Simulation summary

According to r2SCAN+rVV10, a (10$\bar{1}$0) slab of dinickel silicide (space group P$\bar{6}$2m, #189) (film thickness 5.5 Å) has a DOS within ~0.2 eV of E$_F$ of 0.648 states/eV per atom.

At the AM05 level, a (010) slab of NiCoTe$_4$ (space group C2/m, #12) (film thickness 3.8 Å) shows a DOS within ~0.2 eV of E$_F$ of 0.831 states/eV per atom.

According to DFT (PBEsol), the (10-10) surface of MgSn5 (space group P-62m) (4.9 Å film) (remark: doubtful) has a DOS within ~0.2 eV of E$_F$ of 0.760 states/eV per atom.

According to DFT (PBEsol), a (100) slab of NiScC$_2$ (space group P4/nmm, #129) (film thickness 6.7 Å) has a DOS within ~0.2 eV of E$_F$ of 0.499 states/eV per atom.

According to DFT (PBEsol), a (11$\bar{2}$0) slab of HfScN$_2$ (space group R$\bar{3}$m, #166) (film thickness 6.3 Å) (remark: doubtful) has a DOS within ~0.2 eV of E$_F$ of 0.556 states/eV per atom.

At the r2SCAN+SOC level, a (11$\bar{2}$0) slab of ordered InP$_{0.8}$As$_{0.2}$ (space group R$\bar{3}$m, #166) (film thickness 7.7 Å) (remark: doubtful) shows a DOS within ~0.2 eV of E$_F$ of 0.291 states/eV per atom.

According to HSE06 hybrid DFT, a (10$\bar{1}$0) slab of Zn$_2$Ni$_3$Mn (space group P$\bar{3}$m1, #164) (film thickness 10.4 Å) has a DOS within ~0.2 eV of E$_F$ of 0.209 states/eV per atom, a spin polarization P close to the Fermi level of 17.20 % and a maximum atom-resolved spin moment of 4.224 μB.

According to DFT-LDA, AgPt (space group Pmmn, #59) has a DOS within ~0.2 eV of E$_F$ of 0.470 states/eV per atom and an avg. Fermi velocity v$_F$ of 6.938 10⁵ m/s.

According to r2SCAN meta-GGA, a (11$\bar{2}$0) slab of chromium diboride (space group R$\bar{3}$m, #166) (film thickness 5.8 Å) has a DOS within ~0.2 eV of E$_F$ of 0.379 states/eV per atom, a spin polarization P close to the Fermi level of 18.58 % and a maximum atom-resolved spin moment of 1.649 μB.

At the r2SCAN meta-GGA level, a (111) slab of Al$_2$Hf$_6$N (space group Fm$\bar{3}$m, #225) (film thickness 20.1 Å) shows a DOS within ~0.2 eV of E$_F$ of 0.894 states/eV per atom.

At the r2SCAN meta-GGA level, a (10-11) film of Ti4Mo3 (about 11 Å thick ({433} on the underlying cubic axes), with Hf for the outermost Ti) shows a DOS within ~0.2 eV of E$_F$ of 1.301 states/eV per atom.

At the r2SCAN meta-GGA level, a (001) slab of NiY$_2$Si$_2$ (space group C2/m, #12) (film thickness 8.8 Å) shows a DOS within ~0.2 eV of E$_F$ of 0.428 states/eV per atom.

According to HSE06 hybrid DFT, a (110) slab of AlRuMo (space group I4mm, #107) (film thickness 10.4 Å) has a DOS within ~0.2 eV of E$_F$ of 0.419 states/eV per atom.

According to r2SCAN meta-GGA, the (110) surface of VPt4 (space group I4/m) (8.7 Å film) has a DOS within ~0.2 eV of E$_F$ of 1.085 states/eV per atom.

At the DFT-LDA level, a (100) slab of InMgCa (space group P4/nmm, #129) (film thickness 8.9 Å) shows a DOS within ~0.2 eV of E$_F$ of 0.602 states/eV per atom.

According to HSE06 hybrid DFT, a (110) surface slab of PdY$_5$Te$_4$ (around 13 Å in thickness, indices relative to the ordered structure's axes) has a DOS within ~0.2 eV of E$_F$ of 0.641 states/eV per atom.

According to HSE06 hybrid DFT, a (110) slab of SnAg (space group I4/m, #87) (film thickness 15.0 Å) has a DOS within ~0.2 eV of E$_F$ of 0.338 states/eV per atom.

According to r2SCAN meta-GGA, Al$_5$NiCo$_2$Ru$_2$ (space group R$\bar{3}$m, #166) has a DOS within ~0.2 eV of E$_F$ of 0.188 states/eV per atom, a Hill-averaged shear modulus G$_H$ of 131.3 GPa, an aggregate Young's modulus Y (VRH) of 324.3 GPa, a C$_{11}$ of 382.7 GPa, a C$_{12}$ of 116.9 GPa and a C$_{13}$ of 109.4 GPa.

According to mBEEF, Pt$_3$Fe$_2$ (space group Fdd2, #43) has a DOS within ~0.2 eV of E$_F$ of 0.673 states/eV per atom, a spin polarization P close to the Fermi level of -48.05 % and a maximum atom-resolved spin moment of 3.354 μB.

At the TM level, the (110) surface of Heusler TiPd2Sn (space group Fm-3m) (9.0 Å film) shows a DOS within ~0.2 eV of E$_F$ of 0.897 states/eV per atom.

At the DFT-LDA level, the (100) surface of Zn2InAl2 (space group I4/mmm) (7.9 Å film) (remark: doubtful) shows a DOS within ~0.2 eV of E$_F$ of 0.355 states/eV per atom.

According to r2SCAN meta-GGA, the (110) surface of Heusler NbCo2Al (space group Fm-3m) (6.3 Å film) has a DOS within ~0.2 eV of E$_F$ of 0.616 states/eV per atom, a spin polarization P close to the Fermi level of -16.35 % and a maximum atom-resolved spin moment of 1.066 μB.

At the r2SCAN meta-GGA level, a (110) surface slab of CuRhYLa (about 10 Å thick, with scandium in place of the outermost lanthanum) (remark: doubtful) shows a DOS within ~0.2 eV of E$_F$ of 0.898 states/eV per atom.

At the SG4 level, a (11$\bar{2}$0) slab of BiHf$_4$AsP$_2$ (space group P$\bar{6}$m2, #187) (film thickness 9.3 Å) shows a DOS within ~0.2 eV of E$_F$ of 0.418 states/eV per atom.

According to SOGGA, Ni$_2$CoFe$_2$Mn (space group P4/mmm, #123) has a DOS within ~0.2 eV of E$_F$ of 1.356 states/eV per atom, a spin polarization P close to the Fermi level of 14.60 % and a maximum atom-resolved spin moment of 2.226 μB.

According to DFT (PBEsol), a (100) slab of NiFeZrSi$_2$ (space group I$\bar{4}$m2, #119) (film thickness 5.6 Å) has a DOS within ~0.2 eV of E$_F$ of 0.824 states/eV per atom, a spin polarization P close to the Fermi level of 8.46 % and a maximum atom-resolved spin moment of 1.282 μB.

At the vdW-DF-cx level, a (110) slab of MoTaHf$_2$Si$_2$ (space group Pmc2$_1$, #26) (film thickness 9.7 Å) shows a DOS within ~0.2 eV of E$_F$ of 0.645 states/eV per atom.

At the DFT (PBEsol) level, a (100) slab of RuPdSrGe$_2$ (space group I$\bar{4}$m2, #119) (film thickness 8.4 Å) shows a DOS within ~0.2 eV of E$_F$ of 0.468 states/eV per atom.

According to HSE06 hybrid DFT, a (001) surface slab of Pt$_3$V (approximately 9 Å in thickness, {0001}-oriented in the parent hexagonal frame, rhodium in place of the outermost platinum) has a DOS within ~0.2 eV of E$_F$ of 0.743 states/eV per atom.

At the HSE12 level, a (10$\bar{1}$0) slab of RhLa$_2$As$_2$ (space group P6$_3$/mmc, #194) (film thickness 11.0 Å) shows a DOS within ~0.2 eV of E$_F$ of 0.365 states/eV per atom.

According to r2SCAN meta-GGA, a (001) slab of NiCoFe (space group Pnma, #62) (film thickness 14.9 Å) has a DOS within ~0.2 eV of E$_F$ of 0.660 states/eV per atom.

At the r2SCAN meta-GGA level, a (010) slab of Sn$_2$Au$_3$Mg$_8$ (space group Cmmm, #65) (film thickness 13.7 Å) shows a DOS within ~0.2 eV of E$_F$ of 0.476 states/eV per atom.